Q: What does HSE06 give for interstitial Rh in 4H-SiC [P63mc] (in its lowest form at each charge) (remark: not checked against measurements)?
A: The shift of the defect formation energy on -1.5% hydrostatic volume change, q = -1, Fermi level pinned at the valence band maximum is 372 meV, the shift of the defect formation energy on +1.5% hydrostatic volume change, q = -1, Fermi level pinned at the valence band maximum is -356 meV, the E_form(ε_biax = -2%) − E_form(ε_biax = 0), (001) plane, q = -1, EF = EV is 745 meV, the E_form(ε_biax = +2%) − E_form(ε_biax = 0), (001) plane, q = -1, EF = EV is -958 meV, the ΔE_form (-1% strain, uniaxial stress ∥ [100], q = -1, EF at VBM, most stable orientation) is 98 meV and the ΔE_form (+1% strain, uniaxial stress ∥ [100], q = -1, EF at VBM, most stable orientation) is -211 meV.

Q: What does HSE06 give for a vacancy–Ge defect pair (v_Al–Ge_Al) in aluminum nitride AlN (energetically preferred configuration in each charge state) (remark: not checked against measurements)?
A: The shift of the defect formation energy on -1.5% hydrostatic volume change, q = -2, Fermi level pinned at the valence band maximum is 107 meV, the shift of the defect formation energy on +1.5% hydrostatic volume change, q = -2, Fermi level pinned at the valence band maximum is -120 meV, the E_form(ε_biax = -2%) − E_form(ε_biax = 0), (001) plane, q = -2, EF = EV is 643 meV, the E_form(ε_biax = +2%) − E_form(ε_biax = 0), (001) plane, q = -2, EF = EV is -787 meV, the ΔE_form (-1% strain, uniaxial stress ∥ [100], q = -2, EF at VBM, most stable orientation) is 130 meV and the ΔE_form (+1% strain, uniaxial stress ∥ [100], q = -2, EF at VBM, most stable orientation) is -142 meV.

Task: estimate the HSE06 result for an O–O defect pair (O_i–O_i) in β-Ga2O3 (energetically preferred configuration in each charge state) (remark: not checked against measurements).
Answer: ΔEf (q = 0) at a hydrostatic volume change ΔV/V0 = -1.5% 310 meV, ΔEf (q = 0) at a hydrostatic volume change ΔV/V0 = +1.5% -307 meV, formation enthalpy change of the defect in charge state 0 with -2% equibiaxial strain in the (001) plane 113 meV, formation enthalpy change of the defect in charge state 0 with +2% equibiaxial strain in the (001) plane -100 meV, change in defect formation energy at -1% strain under uniaxial stress along [100], charge state 0 -50 meV and change in defect formation energy at +1% strain under uniaxial stress along [100], charge state 0 46 meV

Q: What does HSE06 give for a vacancy of O in wurtzite ZnO [P63mc] (in its lowest form at each charge) (remark: not checked against measurements)?
A: The ΔEf (q = 0) at a hydrostatic volume change ΔV/V0 = -1.5% is -116 meV, the ΔEf (q = 0) at a hydrostatic volume change ΔV/V0 = +1.5% is 97 meV, the formation enthalpy change of the defect in charge state 0 with -2% equibiaxial strain in the (001) plane is -180 meV, the formation enthalpy change of the defect in charge state 0 with +2% equibiaxial strain in the (001) plane is 131 meV, the change in defect formation energy at -1% strain under uniaxial stress along [100], charge state 0 is -22 meV and the change in defect formation energy at +1% strain under uniaxial stress along [100], charge state 0 is 21 meV.

Task: estimate the HSE06 result for a Cu interstitial defect (Cu_i) in Si (energetically preferred configuration in each charge state).
Answer: shift of the defect formation energy on -1.5% hydrostatic volume change, q = +1, Fermi level pinned at the valence band maximum 60 meV, shift of the defect formation energy on +1.5% hydrostatic volume change, q = +1, Fermi level pinned at the valence band maximum -56 meV, E_form(ε_biax = -2%) − E_form(ε_biax = 0), (001) plane, q = +1, EF = EV 193 meV, E_form(ε_biax = +2%) − E_form(ε_biax = 0), (001) plane, q = +1, EF = EV 71 meV, ΔE^f (q = +1, EF = Ev, σ ∥ [110], ε = -1%) 96 meV and ΔE^f (q = +1, EF = Ev, σ ∥ [110], ε = +1%) 16 meV

Q: What does PBEsol give for substitutional Re (Re_Ru) in Ru (remark: this method missed its lab check)?
A: The ΔEf at a hydrostatic volume change ΔV/V0 = -1.5% is 39 meV, the ΔEf at a hydrostatic volume change ΔV/V0 = +1.5% is -36 meV, the ΔEf at -2% biaxial strain in the (001) plane is 78 meV, the ΔEf at +2% biaxial strain in the (001) plane is -56 meV, the strain-induced shift in formation energy, uniaxial stress along [100], ε = -1% is 13 meV and the strain-induced shift in formation energy, uniaxial stress along [100], ε = +1% is -11 meV.

Q: What does HSE06 give for a Ti–C defect pair (Ti_Hf–C_O) in baddeleyite-type HfO2 (energetically preferred configuration in each charge state) (remark: not checked against measurements)?
A: The shift of the defect formation energy on -1.5% hydrostatic volume change, q = -2, Fermi level pinned at the valence band maximum is 67 meV, the shift of the defect formation energy on +1.5% hydrostatic volume change, q = -2, Fermi level pinned at the valence band maximum is -30 meV, the E_form(ε_biax = -2%) − E_form(ε_biax = 0), (001) plane, q = -2, EF = EV is 125 meV, the E_form(ε_biax = +2%) − E_form(ε_biax = 0), (001) plane, q = -2, EF = EV is -71 meV, the ΔE^f (q = -2, EF = Ev, σ ∥ [100], ε = -1%) is 88 meV and the ΔE^f (q = -2, EF = Ev, σ ∥ [100], ε = +1%) is -81 meV.

Q: What does HSE06 give for a F–As defect pair (F_i–As_Si) in α-quartz SiO2 (energetically preferred configuration in each charge state) (remark: the supercell may bias an open shell's anisotropy; not checked against measurements)?
A: The shift of the defect formation energy on -1.5% hydrostatic volume change, q = +1, Fermi level pinned at the valence band maximum is 13 meV, the shift of the defect formation energy on +1.5% hydrostatic volume change, q = +1, Fermi level pinned at the valence band maximum is -5 meV, the E_form(ε_biax = -2%) − E_form(ε_biax = 0), (001) plane, q = +1, EF = EV is 38 meV, the ΔE_form (-1% strain, uniaxial stress ∥ [100], q = +1, EF at VBM, most stable orientation) is -8 meV and the ΔE_form (+1% strain, uniaxial stress ∥ [100], q = +1, EF at VBM, most stable orientation) is -10 meV.

Q: What does HSE06 give for a vacancy–F defect pair (v_Zr–F_O) in hafnium zirconium oxide HfZrO4 [Pc] (ordered alloy, lowest-energy configuration for each charge state) (remark: not checked against measurements)?
A: The shift of the defect formation energy on -1.5% hydrostatic volume change, q = -1, Fermi level pinned at the valence band maximum is 91 meV, the shift of the defect formation energy on +1.5% hydrostatic volume change, q = -1, Fermi level pinned at the valence band maximum is -101 meV, the E_form(ε_biax = -2%) − E_form(ε_biax = 0), (001) plane, q = -1, EF = EV is -117 meV, the E_form(ε_biax = +2%) − E_form(ε_biax = 0), (001) plane, q = -1, EF = EV is -47 meV, the ΔE^f (q = -1, EF = Ev, σ ∥ [100], ε = -1%) is -79 meV and the ΔE^f (q = -1, EF = Ev, σ ∥ [100], ε = +1%) is 65 meV.

Q: What does HSE06 give for As incorporated on the Al sublattice (As_Al) in sapphire (Al2O3) (energetically preferred configuration in each charge state) (remark: the supercell may bias an open shell's anisotropy; not checked against measurements)?
A: The shift of the defect formation energy on -1.5% hydrostatic volume change, q = -1, Fermi level pinned at the valence band maximum is 309 meV, the shift of the defect formation energy on +1.5% hydrostatic volume change, q = -1, Fermi level pinned at the valence band maximum is -305 meV, the E_form(ε_biax = -2%) − E_form(ε_biax = 0), (001) plane, q = -1, EF = EV is 757 meV, the E_form(ε_biax = +2%) − E_form(ε_biax = 0), (001) plane, q = -1, EF = EV is -950 meV, the ΔE^f (q = -1, EF = Ev, σ ∥ [100], ε = -1%) is 125 meV and the ΔE^f (q = -1, EF = Ev, σ ∥ [100], ε = +1%) is -174 meV.

Q: What does HSE06 give for a missing Y atom (v_Y) in C-type Y2O3 (energetically preferred configuration in each charge state) (remark: the supercell may bias an open shell's anisotropy; not checked against measurements)?
A: The ΔEf (q = 0) at a hydrostatic volume change ΔV/V0 = -1.5% is 62 meV, the ΔEf (q = 0) at a hydrostatic volume change ΔV/V0 = +1.5% is -80 meV, the formation energy shift for q = 0 under -2% in-plane biaxial strain on (001), energetically preferred orientation is -74 meV, the formation energy shift for q = 0 under +2% in-plane biaxial strain on (001), energetically preferred orientation is -265 meV, the E_form(ε = -1%) − E_form(ε = 0), uniaxial σ ∥ [110], q = 0, lowest-energy orientation is -87 meV and the E_form(ε = +1%) − E_form(ε = 0), uniaxial σ ∥ [110], q = 0, lowest-energy orientation is -78 meV.

Q: What does HSE06 give for B on Si's site in Si2N2O [Cmc21] (in its lowest form at each charge) (remark: the supercell may bias an open shell's anisotropy; not checked against measurements)?
A: The shift of the defect formation energy on -1.5% hydrostatic volume change, q = +1, Fermi level pinned at the valence band maximum is -144 meV, the shift of the defect formation energy on +1.5% hydrostatic volume change, q = +1, Fermi level pinned at the valence band maximum is 140 meV, the E_form(ε_biax = -2%) − E_form(ε_biax = 0), (001) plane, q = +1, EF = EV is -418 meV, the E_form(ε_biax = +2%) − E_form(ε_biax = 0), (001) plane, q = +1, EF = EV is 374 meV, the ΔE^f (q = +1, EF = Ev, σ ∥ [100], ε = -1%) is -93 meV and the ΔE^f (q = +1, EF = Ev, σ ∥ [100], ε = +1%) is 87 meV.

Q: What does HSE06 give for a missing Sc atom (v_Sc) in cubic Sc2O3 [Ia-3] (energetically preferred configuration in each charge state) (remark: not checked against measurements)?
A: The shift of the defect formation energy on -1.5% hydrostatic volume change, q = -3, Fermi level pinned at the valence band maximum is 174 meV, the shift of the defect formation energy on +1.5% hydrostatic volume change, q = -3, Fermi level pinned at the valence band maximum is -185 meV, the formation energy relative to the unstrained crystal at -2% biaxial strain in the (001) plane, most stable orientation, defect charge -3, Fermi energy at the valence band edge is 2 meV, the formation energy relative to the unstrained crystal at +2% biaxial strain in the (001) plane, most stable orientation, defect charge -3, Fermi energy at the valence band edge is -605 meV, the ΔE_form (-1% strain, uniaxial stress ∥ [110], q = -3, EF at VBM, most stable orientation) is -34 meV and the ΔE_form (+1% strain, uniaxial stress ∥ [110], q = -3, EF at VBM, most stable orientation) is -143 meV.

Task: estimate the HSE06 result for Sn on Ga's site next to a vacancy of Zn in InGaZnO4 [P2/m] (with its cations ordered, in its lowest form at each charge) (remark: not checked against measurements).
Answer: shift of the defect formation energy on -1.5% hydrostatic volume change, q = -1, Fermi level pinned at the valence band maximum 100 meV, shift of the defect formation energy on +1.5% hydrostatic volume change, q = -1, Fermi level pinned at the valence band maximum -118 meV, E_form(ε_biax = -2%) − E_form(ε_biax = 0), (001) plane, q = -1, EF = EV 266 meV, E_form(ε_biax = +2%) − E_form(ε_biax = 0), (001) plane, q = -1, EF = EV -279 meV, ΔE^f (q = -1, EF = Ev, σ ∥ [100], ε = -1%) 44 meV and ΔE^f (q = -1, EF = Ev, σ ∥ [100], ε = +1%) -47 meV

Q: What does HSE06 give for N on O's site in bixbyite In2O3 [Ia-3] (in its lowest form at each charge) (remark: the supercell may bias an open shell's anisotropy; not checked against measurements)?
A: The shift of the defect formation energy on -1.5% hydrostatic volume change, q = +2, Fermi level pinned at the valence band maximum is 111 meV, the shift of the defect formation energy on +1.5% hydrostatic volume change, q = +2, Fermi level pinned at the valence band maximum is -112 meV, the formation energy relative to the unstrained crystal at +2% biaxial strain in the (001) plane, most stable orientation, defect charge +2, Fermi energy at the valence band edge is -195 meV, the ΔE_form (-1% strain, uniaxial stress ∥ [110], q = +2, EF at VBM, most stable orientation) is -24 meV and the ΔE_form (+1% strain, uniaxial stress ∥ [110], q = +2, EF at VBM, most stable orientation) is -46 meV.

Task: estimate the HSE06 result for a vacancy–N defect pair (v_O–N_O) in magnesium oxide MgO (energetically preferred configuration in each charge state) (remark: not checked against measurements).
Answer: shift of the defect formation energy on -1.5% hydrostatic volume change, q = -1, Fermi level pinned at the valence band maximum 108 meV, shift of the defect formation energy on +1.5% hydrostatic volume change, q = -1, Fermi level pinned at the valence band maximum -110 meV, formation energy relative to the unstrained crystal at -2% biaxial strain in the (001) plane, most stable orientation, defect charge -1, Fermi energy at the valence band edge 114 meV, formation energy relative to the unstrained crystal at +2% biaxial strain in the (001) plane, most stable orientation, defect charge -1, Fermi energy at the valence band edge -251 meV, ΔE_form (-1% strain, uniaxial stress ∥ [110], q = -1, EF at VBM, most stable orientation) 7 meV and ΔE_form (+1% strain, uniaxial stress ∥ [110], q = -1, EF at VBM, most stable orientation) -96 meV

Task: estimate the PBEsol result for S incorporated on the Al sublattice (S_Al) in khatyrkite (CuAl2) (remark: not checked against measurements).
Answer: ΔEf at a hydrostatic volume change ΔV/V0 = -1.5% 0 meV, ΔEf at a hydrostatic volume change ΔV/V0 = +1.5% 0 meV, ΔEf at -2% biaxial strain in the (001) plane -102 meV, ΔEf at +2% biaxial strain in the (001) plane 93 meV, strain-induced shift in formation energy, uniaxial stress along [100], ε = -1% -16 meV and strain-induced shift in formation energy, uniaxial stress along [100], ε = +1% 20 meV

Task: estimate the HSE06 result for an O–F defect pair (O_i–F_i) in zinc-blende SiGe (ordered alloy, lowest-energy configuration for each charge state) (remark: not checked against measurements).
Answer: shift of the defect formation energy on -1.5% hydrostatic volume change, q = -1, Fermi level pinned at the valence band maximum 124 meV, shift of the defect formation energy on +1.5% hydrostatic volume change, q = -1, Fermi level pinned at the valence band maximum -122 meV, formation energy relative to the unstrained crystal at -2% biaxial strain in the (001) plane, most stable orientation, defect charge -1, Fermi energy at the valence band edge 106 meV, formation energy relative to the unstrained crystal at +2% biaxial strain in the (001) plane, most stable orientation, defect charge -1, Fermi energy at the valence band edge -398 meV, ΔE_form (-1% strain, uniaxial stress ∥ [110], q = -1, EF at VBM, most stable orientation) -75 meV and ΔE_form (+1% strain, uniaxial stress ∥ [110], q = -1, EF at VBM, most stable orientation) -144 meV

Task: estimate the HSE06 result for Mn incorporated on the Zr sublattice (Mn_Zr) in monoclinic ZrO2 [P21/c] (energetically preferred configuration in each charge state) (remark: the supercell may bias an open shell's anisotropy; not checked against measurements).
Answer: ΔEf (q = 0) at a hydrostatic volume change ΔV/V0 = -1.5% -109 meV, ΔEf (q = 0) at a hydrostatic volume change ΔV/V0 = +1.5% 114 meV, formation enthalpy change of the defect in charge state 0 with -2% equibiaxial strain in the (001) plane -392 meV, formation enthalpy change of the defect in charge state 0 with +2% equibiaxial strain in the (001) plane 318 meV, change in defect formation energy at -1% strain under uniaxial stress along [100], charge state 0 -31 meV and change in defect formation energy at +1% strain under uniaxial stress along [100], charge state 0 35 meV

Task: estimate the HSE06 result for As on N's site next to a vacancy of N in wurtzite GaN [P63mc] (in its lowest form at each charge) (remark: not checked against measurements).
Answer: shift of the defect formation energy on -1.5% hydrostatic volume change, q = +1, Fermi level pinned at the valence band maximum 300 meV, shift of the defect formation energy on +1.5% hydrostatic volume change, q = +1, Fermi level pinned at the valence band maximum -305 meV, E_form(ε_biax = -2%) − E_form(ε_biax = 0), (001) plane, q = +1, EF = EV 537 meV, E_form(ε_biax = +2%) − E_form(ε_biax = 0), (001) plane, q = +1, EF = EV -466 meV, ΔE_form (-1% strain, uniaxial stress ∥ [100], q = +1, EF at VBM, most stable orientation) 92 meV and ΔE_form (+1% strain, uniaxial stress ∥ [100], q = +1, EF at VBM, most stable orientation) -102 meV

Q: What does HSE06 give for a N–F defect pair (N_O–F_O) in cassiterite (SnO2) (energetically preferred configuration in each charge state) (remark: not checked against measurements)?
A: The ΔEf (q = 0) at a hydrostatic volume change ΔV/V0 = -1.5% is 70 meV, the ΔEf (q = 0) at a hydrostatic volume change ΔV/V0 = +1.5% is -71 meV, the formation enthalpy change of the defect in charge state 0 with -2% equibiaxial strain in the (001) plane is 95 meV, the formation enthalpy change of the defect in charge state 0 with +2% equibiaxial strain in the (001) plane is -107 meV, the change in defect formation energy at -1% strain under uniaxial stress along [100], charge state 0 is 10 meV and the change in defect formation energy at +1% strain under uniaxial stress along [100], charge state 0 is -12 meV.

Q: What does PBEsol give for Al incorporated on the Co sublattice (Al_Co) in CaF2-type CoSi2 (remark: not checked against measurements)?
A: The ΔEf at a hydrostatic volume change ΔV/V0 = -1.5% is 195 meV, the ΔEf at a hydrostatic volume change ΔV/V0 = +1.5% is -193 meV, the ΔEf at -2% biaxial strain in the (001) plane is 182 meV, the ΔEf at +2% biaxial strain in the (001) plane is -234 meV, the strain-induced shift in formation energy, uniaxial stress along [100], ε = -1% is 28 meV and the strain-induced shift in formation energy, uniaxial stress along [100], ε = +1% is -33 meV.

Q: What does HSE06 give for Nb incorporated on the Si sublattice (Nb_Si) in beta-Si3N4 (energetically preferred configuration in each charge state) (remark: the supercell may bias an open shell's anisotropy; not checked against measurements)?
A: The shift of the defect formation energy on -1.5% hydrostatic volume change, q = -1, Fermi level pinned at the valence band maximum is 284 meV, the shift of the defect formation energy on +1.5% hydrostatic volume change, q = -1, Fermi level pinned at the valence band maximum is -284 meV, the E_form(ε_biax = -2%) − E_form(ε_biax = 0), (001) plane, q = -1, EF = EV is 437 meV, the E_form(ε_biax = +2%) − E_form(ε_biax = 0), (001) plane, q = -1, EF = EV is -494 meV, the ΔE_form (-1% strain, uniaxial stress ∥ [100], q = -1, EF at VBM, most stable orientation) is 12 meV and the ΔE_form (+1% strain, uniaxial stress ∥ [100], q = -1, EF at VBM, most stable orientation) is -165 meV.

Task: estimate the PBEsol result for substitutional Cu (Cu_Ti) in alpha-Ti (remark: this method missed its lab check).
Answer: ΔEf at a hydrostatic volume change ΔV/V0 = -1.5% -70 meV, ΔEf at a hydrostatic volume change ΔV/V0 = +1.5% 67 meV, ΔEf at -2% biaxial strain in the (001) plane -124 meV, ΔEf at +2% biaxial strain in the (001) plane 92 meV, strain-induced shift in formation energy, uniaxial stress along [100], ε = -1% -15 meV and strain-induced shift in formation energy, uniaxial stress along [100], ε = +1% 18 meV